RPBE//r2SCAN+rVV10 gives the reaction Hf(MeCp)2Me2 → C14H19Hf* + H* (by C-H scission; Hf(MeCp)2Me2 = dimethylbis(methylcyclopentadienyl)hafnium) on bare C54-TiSi2(001) slab (1.57 nm² cell) (remark: not checked against measurements; other bonds change too; the slab has a lower form) a ΔEr for forming the adsorbed products from the non-interacting reactants of 1.04 eV.
rev-vdW-DF2//r2SCAN+rVV10 gives the reaction Ru(acac)(CO)2* + H2 → RuH(CO)2* + Hacac on AlN(0001), with NH2 on three in four of the top Al atoms and NH3 on the rest, carrying the product of N-H* + Ru(acac)2(CO)2 → N-Ru(acac)(CO)2* + Hacac (1.00 nm² cell) (remark: not checked against measurements; the polar slab has an unscreened field; the precursor's own reaction is doubtful) a ΔEr for forming the adsorbed products from the non-interacting reactants of -0.46 eV, a ΔE_rxn (separated reactants → separated products) of 0.30 eV and an E_des of the gaseous product of 0.75 eV.
transition-state theory on optB88-vdW//r2SCAN+rVV10 gives the reaction O-[C5H13O2Si]* + HfCl4 → O-HfCl3* + [C5H13O2Si]Cl* at a full inhibitor layer of trimethoxy(propyl)silane (bound by Si(nPr)(OMe)3 + H* → SiC5H13O2* + CH4O; 2.0 per nm²) on amorphous TiO2 with 4.1 OH per nm² (1.46 nm² cell, gas at 10 Pa) (remark: not checked against measurements; from a constrained structure, not a true saddle; one patch of a glass that a learned potential made; the top may be a constrained point on the way into the layer; with estimated vibrations) a base-10 logarithm of the unimolecular rate constant from the adsorbed state in s⁻¹ at 250 °C of 4.5.
r2SCAN+rVV10 predicts that the reaction [C4H3S]* + Mo(CO)6 → [C4H3S]Mo(CO)5* + CO at a full inhibitor layer of thiophene (bound by thiophene → C4H3S* + ½ H2; 3.9 per nm²), less one molecule per cell, on bare TiN(100) (1.78 nm² cell) (remark: not checked against measurements) has a ΔE_rxn (separated reactants → separated products) of 0.40 eV.
transition-state theory on HSE06-D3(BJ)//r2SCAN+rVV10 gives tetrakis(dimethylamido)hafnium adsorbed on rutile SnO2(110) with 4.7 nm⁻² terminal OH and 4.7 nm⁻² bridging OH (1.29 nm² cell, gas at 10 Pa) (remark: not checked against measurements; a lower, reacted state exists; an electron probably moves on adsorption; its electronic state is in doubt; sensitive to the slab's thickness) a log10 of the fractional coverage of physisorbed or chemisorbed intact molecules in equilibrium with the gas at 250 °C, not counting reactions of -8.9.
r2SCAN+rVV10 predicts that the reaction Ru(EtCp)2 → C14H17Ru* + H* (by C-H scission; Ru(EtCp)2 = bis(ethylcyclopentadienyl)ruthenium) at a full inhibitor layer of butyl(dimethylamino)dimethylsilane (bound by SiMe2(nBu)(NMe2) → SiC8H20N* + ½ H2; 1.9 per nm²), less one molecule per cell, on bare Ru(0001) surface (1.57 nm² cell) (remark: an unconfirmed saddle; the inhibitors move aside, over an unknown barrier) has a r‡(C–H) for the reacting atoms of 1.40 angstrom, a r‡(H–Ru) for the reacting atoms of 1.67 angstrom and a r‡(C–Ru) for the reacting atoms of 2.17 angstrom.
transition-state theory on optB88-vdW//r2SCAN+rVV10 predicts that the reaction Ru(PhEt)(Et-chd) → Ru(PhEt)* + Et-chd (Ru(PhEt)(Et-chd) = (1-ethyl-1,4-cyclohexadiene)(ethylbenzene)ruthenium) on amorphous SiO2 surface with 4.1 F atoms per nm² (1.45 nm² cell, gas at 10 Pa) (remark: r2SCAN+rVV10 missed its lab check on sticking probabilities; a higher saddle may lie on the way; a lower path may exist; a structure isn't fully relaxed; an unconfirmed saddle; an upper limit; one patch of a glass that a learned potential made; the slab has a lower form) has a log10 of the reaction probability per impingement at T = 250 °C of -24.1.
rev-vdW-DF2//r2SCAN+rVV10 gives MoO2Cl2 adsorbed on a full inhibitor layer of (dimethylamino)trimethylsilane (bound by SiMe3(NMe2) → SiC3H9* + C2H6N*; 1.2 per nm²) on W(110), with half a layer of O in threefold hollows (2×1) (1.70 nm² cell) (remark: not checked against measurements) a molecular E_ads, negative for exothermic adsorption of -1.72 eV.
transition-state theory on HSE06-D3(BJ)//r2SCAN+rVV10 gives bis(cyclopentadienyl)ruthenium adsorbed on bare amorphous Al2O3 surface (1.11 nm² cell) (remark: not checked against measurements; includes a rearrangement of the surface; one patch of a glass that a learned potential made) an Arrhenius activation energy of molecular desorption at 250 °C of 1.15 eV, a log10 k_des (k_des in s⁻¹) for desorption of the intact molecule at 150 °C of 3.5, a log10 k_des (k_des in s⁻¹) for desorption of the intact molecule at 250 °C of 6.1, a log10 k_des (k_des in s⁻¹) for desorption of the intact molecule at 350 °C of 7.9 and a log10 k_des (k_des in s⁻¹) for desorption of the intact molecule at 450 °C of 9.1.
transition-state theory on rev-vdW-DF2//r2SCAN+rVV10 gives the reaction [C3H7O]* + Hf(NMe2)4 → NMe2* + [C3H7O]Hf(NMe2)3 (Hf(NMe2)4 = tetrakis(dimethylamido)hafnium) at a full inhibitor layer of isopropanol (bound by iPrOH + OH* → C3H7O* + H2O; 5.0 per nm²) on a-HfO2 (6.7 OH/nm²) (1.19 nm² cell, gas at 10 Pa) (remark: not checked against measurements; from a constrained structure, not a true saddle; one patch of a glass that a learned potential made; the top may be a constrained point on the way into the layer; with estimated vibrations) an Arrhenius activation energy of the reaction from the adsorbed state at 250 °C of 2.69 eV, a base-10 logarithm of the unimolecular rate constant from the adsorbed state in s⁻¹ at 250 °C of -18.4, a log10 of the backward rate constant (s⁻¹) at 250 °C of -6.1 and a log10 of the reaction probability per impingement at T = 250 °C of -32.5.
r2SCAN+rVV10 predicts that the reaction Ru(tmm)(CO)3 → RuC7H6O3* (in which the surface's O-H bond parts; Ru(tmm)(CO)3 = tricarbonyl(trimethylenemethane)ruthenium) at a full inhibitor layer of (dimethylamino)trimethylsilane (bound by SiMe3(NMe2) + H* → SiC3H9* + C2H7N; 2.8 per nm²), less one molecule per cell, on hydroxylated wurtzite ZnO(0001) (5.6 bridging OH/nm²) (1.44 nm² cell) (remark: not checked against measurements; other bonds change too; the polar slab has an unscreened field) has a ΔEr for forming the adsorbed products from the non-interacting reactants of -1.21 eV.
transition-state theory on rev-vdW-DF2//r2SCAN+rVV10 gives the reaction Mo(cht)(CO)3 → Mo(cht)(CO)2* + CO* (Mo(cht)(CO)3 = tricarbonyl(cycloheptatriene)molybdenum) at a full inhibitor layer of acetic acid (bound by AcOH → C2H3O* + O* + ½ H2; 3.9 per nm²) on bare Mo(110) (1.54 nm² cell, gas at 10 Pa) (remark: not checked against measurements; a spectator ligand has slipped on or left its metal; a structure isn't fully relaxed; from a constrained structure, not a true saddle; the product can fall back, so it assumes a further step that takes 1 s; the top may be a constrained point on the way into the layer; with estimated vibrations) a log10(r_net / s⁻¹) per site at 150 °C, competing reactions neglected of -11.5, a log10(r_net / s⁻¹) per site at 250 °C, competing reactions neglected of -12.4 and a log10(r_net / s⁻¹) per site at 350 °C, competing reactions neglected of -13.1.